We ran r²SCAN+D3(BJ) on Cl1 I1 Sr1 (space group C2/m) and found that its average nearest-neighbor distance at the 3-coordinate Sr site is 2.884 Å.